Computed values

crystal, space group, case, method, remark, result
monoclinic HfO2(001) between Ti3AlC(001) electrodes, -, "Ti vacancy (4.1 Å into the electrode from the electrode's outer plane; nearest its centre are C at 2.0 Å, C at 2.1 Å and Al at 2.8 Å) in a stack", PBEsol on r2SCAN geometries, atoms' shifts narrowly missed their lab check; one small model of the interface; the stack's own moments are left out, "initial-state Ti 2p binding-energy shift caused by the defect (one atom 2.9 Å from the defect's centre, the higher in value of 2 sorts there) 0.05 eV; initial-state Al 2p binding-energy shift caused by the defect (one atom 3.0 Å from the defect's centre) -0.20 eV; initial-state Al 2p binding-energy shift caused by the defect (one atom 3.1 Å from the defect's centre) -0.23 eV; initial-state Ti 2p binding-energy shift caused by the defect (one atom 3.9 Å from the defect's centre) -0.13 eV; initial-state Ti 2p binding-energy shift caused by the defect (mean over 2 atoms 4.1 Å from the defect's centre) -0.14 eV"
3C-silicon carbide, F4̄3m, "Mg_Si, 3C polytype, charge +1, spin 3/2, about Td symmetry", PBEsol on HSE06 geometries, -, net spin on all the C atoms 2.67 electrons; net spin on all the Mg atoms 0.13 electrons; net spin on all the Si atoms 0.20 electrons